Computed values

1. atomic H adsorbed on Si-terminated CoSi2(111) precovered with 2.7 Me-amd per nm², 1.49 nm² cell, Me-amd: N,N'-dimethylacetamidinate: RPBE//rev-vdW-DF2 (remark: the same calculation in rev-vdW-DF2 missed its lab check on clean surfaces; the layer rearranges into a lower form than its reference) formation energy with H₂(g) as the reference state -0.15 eV
2. beta-trisilicon tetranitride, (Si_N + O_N) complex, charge -1, spin 1/2, on the N site with 3 Si at a mean 1.74 Å and the N site with 3 Si at a mean 1.74 Å, about C1 symmetry, nucleus: N with 3 Si at 1.65 to 1.75 Å, 1.75 Å from the atom with the most spin: HSE isotropic hyperfine parameter A_iso of ¹⁴N 9.04 MHz, nitrogen-14 anisotropic hyperfine parameter (A∥ − a)/2 1.89 MHz, ¹⁴N nuclear quadrupole coupling constant -1.93 MHz, electric field gradient asymmetry parameter 0.62, local spin population from Voronoi analysis 0.039 electrons, site-projected net spin of s character (PAW sphere) 0.003 electrons
3. antiferrodistortive strontium titanium trioxide, (Mg_Ti + F_O) complex, charge 0, spin 1/2, on the O site with 4 Sr and 2 Ti at a mean 2.49 Å, about C1 symmetry, nucleus: Mg with 5 O at 1.99 to 2.04 Å and 1 F at 2.02 Å, part of the defect, 2.04 Å from the atom with the most spin: HSE (remark: this charge is never the stable one; some of the distortion may be the host's own) ²⁵Mg nuclear quadrupole coupling constant 3.88 MHz, electric field gradient asymmetry parameter 0.63, local spin population from Voronoi analysis -0.004 electrons, site-projected net spin of s character (PAW sphere) -0.001 electrons, p contribution to the site's PAW-sphere spin magnetisation -0.001 electrons, d-projected spin magnetization within the atom's PAW sphere -0.001 electrons
4. Te_Se–V_Se complex with the vacancy across the layer in free-standing monolayer 2H-WSe₂: r2SCAN+rVV10 (remark: a lower bound, as the guest's own compounds aren't counted; not checked against measurements) neutral-state formation energy at W-rich chemical potentials, with solid tellurium as the Te source 2.23 eV, neutral-state formation energy at Se-rich chemical potentials, with solid tellurium as the Te source 3.86 eV
5. 5-coordinated surface site of ScF₃ (100), ligand transfer F* + HBr → Br* + HF, which hands Br to a top Sc atom (originally bonded to 5 F), 1.62 nm² cell: rev-vdW-DF2//r2SCAN+rVV10 (remark: not checked against measurements) energy of the lowest-energy bound state located relative to the separated reactants -1.14 eV, reaction energy from the most strongly bound state found to the separated products 1.22 eV
6. atomic Mo adsorbed on Si-terminated Mo3Si(110) precovered with 17.7 Si per nm², 1.35 nm² cell: optB88-vdW//rev-vdW-DF2 (remark: the same calculation in rev-vdW-DF2 missed its lab check on clean surfaces; the surface itself rearranges; an adsorbed state may be short-lived; the search may have missed a lower arrangement of the layer) formation energy, Mo(s) reference 0.59 eV, change in adsorption energy relative to the clean surface (positive = weaker binding) -0.60 eV
7. amorphous InGaZnO₄ cooled from the melt at 3 K/ps, O atom (bonded to 3 In; 2.83 Å from the defect) at interstitial H (charge +1; as a hydroxyl; nearest metals Ga at 2.5 Å, In at 2.7 Å, Ga at 2.9 Å, In at 3.1 Å and Zn at 3.1 Å): r²SCAN (remark: not checked against measurements; a learned potential made the glass; without the cell's charged background, about 0.2 eV higher per unit of positive charge; with the core hole its sign may differ) O 1s XPS binding energy shift (initial-state approximation) referenced to the mean of all O sites in the defect-free film -0.48 eV, O 1s binding energy shift without final-state effects, relative to the same atom in the absence of the defect 0.07 eV
8. alpha-Ti in P63/mmc, Ni migration by the vacancy mechanism, path: the lowest for long-range travel within one plane, on Ti's site, paired with a vacancy of Ti: GGA-PBEsol (remark: a rival form or path lies close; this method missed its lab check) volume of migration, defined as +∂Em/∂p 2.8 Å3, biaxial strain sensitivity of the activation energy for migration, (001) plane, tension positive -40 meV/%, min. dE_m/dε over orientations (uniaxial stress ∥ [100], tensile ε > 0) -27 meV/%, maximum strain derivative of the migration barrier over orientations, uniaxial stress along [100] (tensile strain positive) 20 meV/%
9. amorphous In-Ga oxide (In:Ga = 1:5), O atom (neighbours Ga at 1.83 Å (which has 4 O), Ga at 1.87 Å (4 O), Ga at 1.87 Å (4 O)), defect-free, quenched sample 8, 1 eV broadening, energy scale calibrated to ZnO's measured peak: r2SCAN with half a core hole (remark: not checked against measurements; a learned potential made the glass) O K-edge XAS cross section at the maximum of the sole peak 1.20 Mb
10. amorphous In-Ga oxide (In:Ga = 2:1), In atom (bonded to 6 O at 2.09 to 2.40 Å), defect-free, quenched sample 6: r²SCAN (remark: such values missed their lab check, which had only other elements; a learned potential made the glass; the sign means little, as η is near 1) ¹¹⁵In quadrupolar coupling constant C_Q 124 MHz, quadrupolar asymmetry parameter ηQ 0.97
11. H2 adsorbed on Al/Sc-terminated Al3Sc(111) precovered with 8.6 CH3 per nm², 1.16 nm² cell: rev-vdW-DF2 intramolecular H–H bond length of the adsorbed species 0.75 Å
12. amorphous HfO₂ surface at a coverage of 6.7 OH per nm², I atom (bonded to Si, and to Hf of the surface; accepting an H bond from O) of intact adsorbed SiI4, coverage 0.84 per nm²: PBEsol ΔSCF on r2SCAN+rVV10 geometries (remark: its lab check passed, but had no case like this; one small patch, and a learned potential made the glass; at best metastable, as a reacted form is lower) binding energy Eb of the iodine 3d5/2 level with respect to the vacuum level of the surface without adsorbates (calibrated to one measured line) 623.39 eV
13. an O vacancy with 2 N in place of 2 O beside it near the interface of orthorhombic Hf0.5Zr0.5O2(100) on amorphous SiO2, 0.3 Å into the orthorhombic Hf0.5Zr0.5O2 from interface 1: HISS (remark: one site in one model; the defect moves or rebonds away from this site; includes a wider rearrangement of the stack; not checked against measurements) passivation reaction energy (negative if exothermic) exchanging atoms with N2 molecules and O2 molecules (Fermi level at mid-gap of orthorhombic Hf0.5Zr0.5O2) 6.45 eV
14. third TS in the aqueous-phase acid hydrolysis of the Si-N bond of Si(NH₂)₃-NH₂ (a cluster model of silicon nitride) with H₃O⁺, 1 further explicit water, etchant at 1 mol/L, associative path; at this point: Si-N breaks: ωB97M-V/SMD//B3LYP-D4 Wiberg bond index of the Si–N bond to the leaving group 0.11, central Si atomic charge (IAO) 1.82 e, leaving-nitrogen IAO charge -0.85 e
15. the second intermediate in the aqueous cleavage of the Si-O bond of Si(OH)3-OGe(OH)3 (a cluster model of SiGe's oxide) by HF2⁻ with NH4⁺, 3 further explicit waters, etchant at 1 mol/L, its parts already together, associative path; at this point: adduct: B3LYP-D4/C-PCM Si–O(leaving group) distance 1.912 Å, length of the new Si-F bond 1.689 Å, angle of the new bond relative to the bond to the leaving group 178 degrees
16. free-standing (001) slab of polar orthorhombic (Pca21) ZrO₂ with 2 cation layers, polar axis c, 1×2 cell, with 1 × (O²⁻ added on the positive face and O²⁻ taken off on the negative face) per 53 Å² cell, faces named by its polarization as cut: r2SCAN+rVV10 (remark: not checked against measurements; the film left that phase as it relaxed, and what it became depends on the search; rough, as the bare film leaves this phase) E(film with charges on its faces) − E(bare film), per charge pair -1.121 eV
17. Ga at an Cu site in a-Cu₅₀Zr₅₀, mean over sites: PBEsol on r2SCAN geometries (remark: the same calculation in r2SCAN missed its lab check; a learned potential made the glass; some hops end in hardly any well; only 1 site gave a value; sites were chosen for an easy hop of the host's atom) vacancy-mechanism activation energy referenced to Cu self-diffusion, ΔEm − Eb with Eb positive for attraction -0.24 eV
18. CoCl₂(10-14) surface with one added formula unit of CoCl₂, reaction CoBr* + Cl* → CoClBr(g) at the added Co atom (originally bonded to 4 Cl), 1.49 nm² cell: HSE06-D3(BJ)//r2SCAN+rVV10 (remark: not checked against measurements) energy cost of releasing the etch product from the surface into the gas phase 1.45 eV
19. monoclinic As₂Se₃ (diarsenic triselenide) in C2/m, No. 12, Li_As, on the 4i site with 6 Se neighbours at a mean 2.68 Å: r2SCAN+rVV10 with HSE06 band edges (remark: a further charge may be stable; this method missed its lab check) highest stable charge q 0.00 e, lowest value of q among the stable charge states -2 e
20. hydroxylated α-cristobalite SiO₂(101) with 4.9 single silanols per nm², reaction O-Fe(C5H5)* + NH3 → O-Fe(NH2)* + CpH (co-reactant's ligand exchange; following O-H* + FeCp2 → O-Fe(C5H5)* + CpH; the grafted Fe is bonded to one O and one OH of the surface), 1.63 nm² cell: transition-state theory on r2SCAN+rVV10 (remark: this method missed its lab check on barriers; a lower path may exist; the products lie above the transition state) log10 of the rate constant in s⁻¹ from the adsorbed state at 400 °C 2.1
21. 4H-SiC in P63mc, Al on C's site, 4H polytype, charge -1, on the C site with 4 Si at 1.89 Å, atom: C with 4 Si at 1.84 to 1.89 Å, 3.2 Å from the defect: r²SCAN (remark: metastable, as the same atoms form a lower defect) C Bader charge q (ground state) -2.75 e, Δq_Bader(C) relative to the pristine bulk -0.02 e
22. Bi at an W site in a-W₄N, mean over sites: PBEsol on r2SCAN geometries (remark: not checked against measurements; a learned potential made the glass; only 2 sites gave a value; sites were chosen for an easy hop of the host's atom) impurity–vacancy binding energy with a neighboring V_W (positive values mean attraction) 1.43 eV
23. amorphous gallium-zinc oxide (1:1 Ga:Zn), O atom (neighbours Ga at 1.87 Å (which has 4 O), Ga at 1.90 Å (3 O), Zn at 2.05 Å (4 O); 2.06 Å from the defect) at an O vacancy (charge 0; the missing O was bonded to 2 Ga and 1 Zn; nearest metals Ga at 1.4 Å, Zn at 1.9 Å, Ga at 2.0 Å, Ga at 3.3 Å and Ga at 3.4 Å), 1 eV broadening, energy scale calibrated to ZnO's measured peak: r2SCAN with half a core hole (remark: such values missed their lab check; a learned potential made the glass) O K-edge XANES onset energy at σ = 0.25 Mb 531.65 eV, O K-edge XAS centroid (528–548 eV) 538.67 eV, 1st peak energy in O K-XANES (of 2 peaks) 536.1 eV, energy position of oxygen K-edge XANES peak 2 of 2 544.7 eV
24. Ga₂O₃ (amorphous), Ga atom (neighbours O at 1.87, 1.88, 2.00 and 2.08 Å; H at 1.77 Å; nearest metal Ga at 2.87 Å; 1.77 Å from the defect) at an O vacancy holding two H (charge +2; as one H on metal and a hydroxyl; the missing O was bonded to 3 Ga; nearest metals Ga at 1.8 Å, Ga at 1.8 Å, Ga at 2.3 Å, Ga at 2.9 Å and Ga at 3.3 Å): LAK ΔSCF on r2SCAN geometries (remark: not checked against measurements; a learned potential made the glass; without the cell's charged background, about 0.2 eV higher per unit of positive charge) Ga 2p binding energy relative to the average for gallium in the defect-free film 0.65 eV
25. hexagonal Ru (elemental ruthenium) in P6₃/mmc, No. 194, manganese as a solute on the (0001) face, unreconstructed, with the B step (close-packed, with a triangular microfacet), on the vicinal (01-19) surface with terraces 10.5 Å wide on average, between A and B steps in turn, one Mn per 8.1 Å of step, with Mn attached to the step as an adatom: r2SCAN+rVV10 on rescaled PBEsol geometries (remark: relaxed with another moment than this method's; this functional magnetizes the slab) atomic magnetic moment of manganese 4.0 Bohr magnetons
26. isolated Co atom on Rh(111) precovered with 1/4 monolayer of Cl: transition-state theory on RPBE (remark: not checked against measurements; the added element's arrangement is assumed; the prefactor is assumed, and may be tenfold off) hopping rate per path in the easiest direction at 25 °C 110000 s⁻¹, hopping rate per path in the easiest direction at 100 °C 4.9e+06 s⁻¹, hopping rate per path in the easiest direction at 250 °C 4.1e+08 s⁻¹, hopping rate per path in the easiest direction at 400 °C 5.1e+09 s⁻¹
27. SiH3SiH2 adsorbed on Ni/Si-terminated NiSi(111) precovered with 7.8 Ni per nm², 1.16 nm² cell: rev-vdW-DF2 (remark: an adsorbate has partly split; an adsorbed state may be short-lived) nearest surface Ni distance from adsorbate Si 2.24 Å, shortest bond from adsorbate Si to surface Si 2.65 Å, nearest surface Ni distance from adsorbate H 1.60 Å, d_max(Si-H) within the adsorbate 1.69 Å, intramolecular Si–Si bond length of the adsorbed species 2.90 Å
28. (2×1)-reconstructed Si(100) carrying one Cl on every dimer atom, etch step Cl(g) → Cl (on its neighbour Si), with the surface's C-Si (the named bond) parted (the first reaction of Cl• near the C-Si dimer bond of (*Si)2(*SiCl)CCl; C in place of the reacting Si atom), 1.18 nm² cell: r2SCAN+rVV10 (remark: this method missed its lab check on barriers; another bond may react more easily; its electronic state is in doubt; semilocal DFT tends to lower or remove radicals' barriers; the etchant has already bound at the start; the saddle covers only part of the step; the saddle may be that of another motion) reverse reaction barrier 2.12 eV
29. non-crystalline In–Ga–Zn oxide with [In]:[Ga]:[Zn] = 3:2:1, In atom (bonded to 4 O and 1 H; to 5 O without the defect; 2.07 Å from the defect) at an O vacancy holding two H (charge 0; as two H on metals; the missing O was bonded to 1 In, 1 Ga and 1 Zn; nearest metals Ga at 1.8 Å, Zn at 1.9 Å, In at 2.2 Å, Ga at 3.2 Å and Ga at 3.5 Å): HSE06 on r2SCAN geometries (remark: such values missed their lab check, which had only other elements; a learned potential made the glass) ¹¹⁵In quadrupolar coupling constant C_Q -190 MHz
30. Ru(CO)₄ adsorbed on the Ru/Si-terminated (110) facet of RuSi with CsCl-type structure at an Si precoverage of 14.4 per nm², 0.97 nm² cell: r2SCAN+rVV10//rev-vdW-DF2 (remark: the same calculation in rev-vdW-DF2 missed its lab check on clean surfaces; an adsorbed state may be short-lived; it may split as it lands) change in adsorption energy relative to the clean surface (positive = weaker binding) 1.28 eV
31. gas-phase oxidative addition of CH₄ to Mo(CH₂CHCHCH₂)₂ to form MoH(CH₂CHCHCH₂)₂(CH₃): transition-state theory with Eckart tunneling on PBE0-D3(BJ)//ωB97X-D3(BJ) (remark: the same calculation in ωB97M-V missed its lab check on rates; one step's saddle wasn't found in DFT; needs a change of spin, so may be far slower; another path, which needs no crossing of spins, may set the rate; may be far slower at low pressure) singlet-channel log₁₀[k∞(100 °C)/(cm³ molecule⁻¹ s⁻¹)] -16.8, singlet-channel log₁₀[k∞(200 °C)/(cm³ molecule⁻¹ s⁻¹)] -16.2, singlet-channel log₁₀[k∞(300 °C)/(cm³ molecule⁻¹ s⁻¹)] -15.8, singlet-channel log₁₀[k∞(400 °C)/(cm³ molecule⁻¹ s⁻¹)] -15.5
32. near-interface V_O–F defect in the m-HfO₂(001)/a-SiO₂ stack, 0.5 Å into the monoclinic HfO2 from interface 2: HSE (remark: one site in one model; a metastable level; includes a wider rearrangement of the stack; this method missed its lab check) Fermi level above the monoclinic HfO₂ VBM at which charge states 0 and -1 have equal formation energy 3.78 eV